Calculated properties

formula, space group, functional, optical reflectivity R at 450 nm [%], optical reflectivity R at 550 nm [%], optical reflectivity R at 633 nm [%], optical reflectivity R at 650 nm [%]
SrAgGe2, "P2_1/m, monoclinic", DFT (r2SCAN), 49, 44, 40, 40